crystal & symmetry & case & functional & remark & result \\
\hline
1L-Bi$_2$Se$_3$ on a Bi(01$\bar{1}$2) electrode & - & - & r2SCAN+rVV10 with HSE06 band edges & this method failed a lab check: a barrier's change between two contacts, against spectra & n-SBH -0.865 eV; p-SBH 1.637 eV \\
MgO$_{24}$Pt$_3$S$_6$ & R3 & at T = 300 K & r2SCAN meta-GGA & - & wavenumber below which vibrational modes carry 90% of the heat current 115 1/cm \\
N$_3$Sr$_2$V & C2/c & Va$_\text{V}$ defect & r2SCAN with HSE06 band edges & - & ε(-/3-) − E$_v$ 2.52 eV; E$_c$ − ε(-/3-) 0.02 eV \\
HfMnAu4 & C2/m & - & r2SCAN + SOC & - & Mn orbital moment for magnetization along the b axis 0.004 μ_B; Mn orbital moment for magnetization along [3 0 $\bar{2}$] 0.006 μ_B \\
NbC(100)/B$_4$C(010) & - & - & r2SCAN+rVV10 & this method failed a lab check: work of separation & work of separation 2.10 J/m^2 \\
Al$_2$Co$_2$FeHf$_2$Ir & P$\bar{4}$m2 & - & r2SCAN + SOC & - & magnetocrystalline anisotropy constant 0.27 MJ/m³; magnetic anisotropy energy (MAE) 0.064 meV per magnetic atom \\
Au$_2$In$_3$PtSc$_2$Y & Amm2 & - & r2SCAN meta-GGA & - & V$_{zz}$ at the Pt nucleus 19.1 ×10²¹ V/m²; quadrupole asymmetry parameter for platinum 0.01; V$_{zz}$ at the Au nucleus 27.1 ×10²¹ V/m²; quadrupole asymmetry parameter for gold 0.15; Au quadrupolar coupling constant C$_Q$ (absolute value) 358 MHz; highest Au NQR frequency 180 MHz \\
ordered MgTe$_{0.25}$Se$_{0.75}$ & R3m & Mn$_\text{Mg}$ defect, 3a position (0, 0, 0), optimal growth conditions for forming this defect & r2SCAN+rVV10 with HSE06 band edges & - & defect formation energy at the valence band maximum (q = +2) 0.69 eV; defect formation energy at the valence band maximum (q = +1) -0.08 eV; defect formation energy at the valence band maximum (q = 0) 0.06 eV \\
In$_2$O$_9$Sc$_4$ & P$\bar{3}$c1 & O$_\text{i}$ defect & r2SCAN with HSE06 band edges & - & ε(2+/+) − E$_v$ 0.41 eV \\
Ca$_5$In$_2$N$_4$ & Cmce & - & r2SCAN meta-GGA & - & energy above hull (E$_{hull}$) 8 meV atom⁻¹; cohesive energy (E$_{coh}$) 3.96 eV atom⁻¹; Fermi-level density of states 0.17 per eV per atom; Sommerfeld constant without mass enhancement 4.5 mJ/(mol K²) \\
Y3PdPt2InSn2 & Amm2 & - & r2SCAN meta-GGA & - & V$_{zz}$ at the Pt nucleus 35.1 ×10²¹ V/m²; quadrupole asymmetry parameter for platinum 0.18 \\
F$_2$KNO & Pnma & valence-band holes & HSE06 + SOC & The holes are so heavy that they may hop rather than move in bands, which the calculation assumes & highest power factor normalised by the relaxation time at 300 K 12 ×10¹⁰ W/(m K² s); highest power factor normalised by the relaxation time at 600 K 11 ×10¹⁰ W/(m K² s); highest power factor normalised by the relaxation time at 900 K 8.9 ×10¹⁰ W/(m K² s) \\
sulvanite-type Cu$_3$Te$_4$V & P$\bar{4}$3m & mobile electrons & HSE06 + SOC & - & highest power factor normalised by the relaxation time at 300 K with a Seebeck coefficient of magnitude no less than 100 microvolts per K 16 ×10¹⁰ W/(m K² s) \\
Cd2Re2O7 & Fd-3m & - & BLYP & - & magnetization M 0.00 μB/atom \\
IrLa$_6$Te$_5$ & C2/m & 193Ir Mössbauer spectroscopy & r2SCAN+rVV10 & - & iridium quadrupole splitting Δ 0.69 mm/s; V$_{zz}$ at the Ir nucleus 4.05 ×10²¹ V/m²; quadrupole asymmetry parameter for iridium 0.80 \\
cotunnite HfO$_2$ & Pnma & Ta$_\text{Hf}$ defect, at the defect's most favorable μ limit & r2SCAN with HSE06 band edges & further charges may be stable & defect formation energy at the valence band maximum (q = +1) -3.09 eV; defect formation energy at the valence band maximum (q = 0) 1.14 eV; defect formation energy at the valence band maximum (q = -1) 6.18 eV \\